* α-cristobalite SiO2(101) slab terminated by 4.9 single Si–OH groups per nm² of surface, etch step (*O)SnF3 + HF(g) + H2O(g) → *OH + H2O(g) + SnF4(g) (HF breaking the last Sn-O back bond, with H2O as the proton's relay; once the site has reacted with 2 HF; Sn in place of the reacting Si atom; the site also has a dative bond to *OH), simulation cell of 1.63 nm²: HSE06-D3(BJ)//r2SCAN+rVV10 (remark: not checked against measurements) reaction energy (from the separated reactants to the separated products, at the best site found) 0.96 eV
* bare (111)-oriented iridium surface, ordered monolayer of the thiol C18H38S (R-SH → RS* + ½ H2, R = octadecyl), 5.24 × 10¹⁴ molecules/cm², 1 per cell: r2SCAN+rVV10 on rev-vdW-DF2 geometries (remark: this kind of calculation missed its lab check; such changes were mostly too negative) change in work function on coating -2.32 eV
* oxygen vacancy (V_O) close to the interface between amorphous HfO2 and amorphous InGaZnO4, 1.0 Å into the amorphous InGaZnO4 from interface 1, total charge 0, reaction: the O vacancy + H2 → 2 H on its cations: HISS (remark: one path at one site in one model; an end point may not be fully relaxed; not checked against measurements) forward barrier 0.94 eV, reverse barrier 0.69 eV, reaction energy (final less initial state) 0.25 eV
* cyclo[C(CHCH2)CHCHCHCHCH]* + O* → cyclo[C(CHCH)CHCHCHCHCH]* + OH* on Ru(10-15): RPBE//rev-vdW-DF2 activation barrier from the separately adsorbed reactants 1.87 eV
* InMe3 adsorbed on Si(100)-(2×1), with one F on each dimer atom, coverage 0.85 per nm², reacted: split into InC2H6F (with F from the surface, unbound) and CH3 (on Si), 1 In-C bond opened: r2SCAN+rVV10 (remark: not checked against measurements; other products may be lower) reactive adsorption energy from the gas (negative if exothermic) -1.72 eV
* beta-Ga2O3 (#12), O_i-Al_Ga, charge -1, spin 1/2, on the Ga site with 6 O at a mean 2.00 Å, about C1 symmetry, nucleus: Ga with 5 O at 1.87 to 2.00 Å, 2.0 Å from the atom with the most spin: DFT-HSE06 (remark: this charge is never the stable one; the isotropic part lacks core polarization) isotropic ⁶⁹Ga hyperfine coupling a -79.9 MHz, axial ⁶⁹Ga hyperfine coupling b (A∥ = a + 2b) -1.41 MHz
* the gas-phase reaction TaF5(PH3) → TaF5 + PH3: a collision-limit estimate on CCSD(T)//PBE0-D3(BJ) (remark: not checked against measurements) log10 of an upper bound on the high-pressure rate constant in s⁻¹ (200 °C) 10.0, log10 of an upper bound on the high-pressure rate constant in s⁻¹ (300 °C) 11.0, log10 of an upper bound on the high-pressure rate constant in s⁻¹ (400 °C) 11.8
* amorphous ternary oxide containing indium and zinc in a mole ratio of 1 to 3, O atom (bonded to 4 Zn; 2.71 Å from the defect) at an O vacancy (charge 0; the missing O was bonded to 2 In and 1 Zn; nearest metals Zn at 1.6 Å, In at 1.9 Å, In at 2.3 Å, Zn at 2.7 Å and Zn at 3.1 Å): HSE06 on r2SCAN geometries (remark: such values missed their lab check; a learned potential made the glass; it may ionize in a larger cell) quadrupole coupling C_Q of ¹⁷O 3.19 MHz
* HCl-dosed m-HfO2(-111), initially clean, at an uptake of 0.8 HCl nm⁻², reaction HCl(g) → HCl(surface, split or whole), surface area of 1.31 nm² per cell: rev-vdW-DF2//r2SCAN+rVV10 (remark: not checked against measurements) mean reaction energy (from zero up to this coverage) -1.92 eV
* CO2 adsorbed on bare Mo(110), coverage 0.89 per nm², reacted: split into O (on Mo) and CO (on Mo), 1 C-O bond opened: rev-vdW-DF2 (remark: the same calculation in r2SCAN+rVV10 missed its lab check; other products may be lower) reactive adsorption energy from the gas (negative if exothermic) -3.09 eV
* Si2Ta (#180), Ta-rich by 0.2 at.%: PBEsol + transition-state theory with r2SCAN vibrations (remark: the same calculation in r2SCAN missed its lab check on diffusion in compounds; a lower path may exist) Arrhenius activation energy at 300 °C of the net-transport (not tracer) diffusivity of Ta (along c) 1.64 eV, log10 of the net-transport (not tracer) diffusivity of Ta in cm²/s at 100 °C (along c) -27.0, log10 of the net-transport (not tracer) diffusivity of Ta in cm²/s at 300 °C (along c) -19.3, log10 of the net-transport (not tracer) diffusivity of Ta in cm²/s at 400 °C (along c) -17.1
* Au_ad on the S-terminated surface of free-standing monolayer WSSe (Janus 2H): dielectric-dependent range-separated hybrid r2SCAN most stable charge with Fermi level in mid gap 0.00 e, highest stable charge 1 e, lowest stable charge -1 e
* β-Si3N4 (P63/m), Ge on Si's site next to a vacancy of N, on the N site with 3 Si neighbours at a mean 1.74 Å, net spin 0 μB at charge -1 and 1 μB at charge -2, in a metastable form at charge -1: DD-r2SCAN (remark: from an extrapolated curve; such barriers missed their lab check, and real ones can be far lower) classical capture barrier from the configuration-coordinate curves (electron capture at charge -1) 0.14 eV
* amorphous WO3 with 4.1 OH/nm² (model of the native oxide on W), reaction [C2H3O2]* + Ru(EtCp)2 → EtCp* + [C2H3O2]Ru(EtCp) (Ru(EtCp)2 = bis(ethylcyclopentadienyl)ruthenium) at a full inhibitor layer of acetic acid (bound by AcOH + OH* → C2H3O2* + H2O; 3.4 per nm²), less one molecule per cell,, lateral cell area 1.46 nm², under 10 Pa of gas: transition-state theory on optB88-vdW//r2SCAN+rVV10 (remark: not checked against measurements; a higher saddle may lie on the way; an inhibitor lifts off the surface, over an unknown barrier; from a constrained structure, not a true saddle; its electronic state is in doubt; may be too low, as electrons probably enter the slab's coarsely sampled conduction band; one patch of a glass that a learned potential made; with estimated vibrations) log10 of the rate constant of the reaction from the adsorbed state in s⁻¹ (250 °C) -9.5
* free pair of neutral germanium and gold atoms, lowest-energy electronic solution found, vs. two non-interacting atoms: scalar-relativistic PBE0 (remark: not checked against measurements) interaction energy (0.35 Å apart) 8711.4 eV, interaction energy (0.4 Å apart) 5972.9 eV, interaction energy (0.45 Å apart) 4219.5 eV, interaction energy (0.5 Å apart) 3021.4 eV, interaction energy (0.6 Å apart) 1583.6 eV, interaction energy (0.7 Å apart) 886.1 eV
* free-standing Hf0.5Zr0.5O2 slab (parent phase: polar orthorhombic Pca21, orientation: (111), cation layers: 5), unpassivated surfaces, +1.5% equibiaxial strain, polar direction c, Hf and Zr ordered in alternate layers: r2SCAN+rVV10 (remark: not checked against measurements; includes the effect of the field from its faces' net charge) excess energy per surface area (mean of both faces, relative to the equally strained crystal) 1.685 J/m², energy relative to the bulk monoclinic (P21/c) phase without strain 547.2 meV per cation
* zinc blende GaN with Zn on 16.7% of the cation sites and Ti on 16.7% of the cation sites, stress-free, one quasi-random Ga32Zn8Ti8N48 cell: DFT-r2SCAN (remark: not checked against measurements) lattice constant a 4.530 Å
* In(NMe2)3 adsorbed on fluorinated bixbyite In2O3(111), with 10.1 F per nm², coverage 0.56 per nm², intact: rev-vdW-DF2//r2SCAN+rVV10 (remark: not checked against measurements; the gap nearly closes, so it's sensitive to the cell and method; one of several forms of this termination; counts from the monomer, though the vapour can be largely dimers; a bond of the surface opens) adsorption energy (negative if bound) -3.31 eV
* GaInO4Zn (#160), Pt_Zn defect: DFT-HSE06 distance from the Pt atom to its nearest neighbour, O (charge +3) 1.89 Å, displacement of the Pt atom from the lattice site (charge +3) 0.22 Å, distance from the Pt atom to its nearest neighbour, O (charge +2) 1.98 Å, displacement of the Pt atom from the lattice site (charge +2) 0.19 Å, distance from the Pt atom to its nearest neighbour, O (charge +1) 2.03 Å, displacement of the Pt atom from the lattice site (charge +1) 0.32 Å
* a shorted capacitor of polar (Pca21) Hf0.5Zr0.5O2 (001) between W(001) electrodes, 8 cation planes thick, ordered alloy, bcc W strained to fit the film, abrupt single-domain model, polarization counted from cubic fluorite: LDA on r2SCAN+rVV10 geometries (remark: the same calculation in r2SCAN+rVV10 missed its lab check; the electrode is strained by up to 5.2%; includes any change in the interface's bonding) change in the electron barrier on polarization switching (pointing away from the electrode minus toward it) -0.19 eV
* AlN (10-10) facet with one Al–NH2 bond per top Al and one N–H bond per top N, reaction N-AlMeCl* + NH2 → N-AlCl(CH2)* + NH3 (hydrogen abstraction by a radical; following N-H* + AlMe2Cl → N-AlMeCl* + CH4; the grafted Al is bonded to one N and one NH2 of the surface), in-plane supercell area of 0.93 nm²: transition-state theory on rev-vdW-DF2//r2SCAN+rVV10 (remark: not checked against measurements) log10 of the rate of crossing the barrier in s⁻¹ (from the gas at 1 Torr, per free site, 300 °C) 4.7, log10 of the rate of crossing the barrier in s⁻¹ (from the gas at 1 Torr, per free site, 400 °C) 4.5
* HiPr-amd adsorbed on Si-terminated CoSi2(111), HiPr-amd: N,N'-diisopropylacetamidine: detailed balance with unit sticking on rev-vdW-DF2 (remark: this method missed its lab check on binding energies) log10 of the desorption rate constant in s⁻¹ (200 °C) 3.4, log10 of the desorption rate constant in s⁻¹ (300 °C) 6.1, log10 of the desorption rate constant in s⁻¹ (400 °C) 8.0
* gas-phase dissociative electron attachment e⁻ + EtPO3H2 → PO(OH)2 + C2H5⁻, parent molecule: ethylphosphonic acid: B2GP-PLYP-D3(BJ)//ωB97X-D3(BJ) (remark: not checked against measurements) thermochemical threshold energy at 0 K 4.13 eV
* gas-phase dissociative ionization e⁻ + MoCl4(NMe2) → MoCl3(NMe2)⁺ + Cl + 2 e⁻: PBE0-D3(BJ)//ωB97X-D3(BJ) (remark: not checked against measurements) thermochemical threshold energy at 0 K 9.77 eV